Formula; Space group; System; Functional; Remark; Binding energy (positive for attraction) [eV]
Cu; No. 225; interstitial C paired with Ag substituting for Cu, supercell of 108 sites, pair distance 2.16 Å, 4 shared host neighbours, C with 5 neighbouring Cu; PBEsol on rescaled r2SCAN geometries; not checked against measurements; -0.446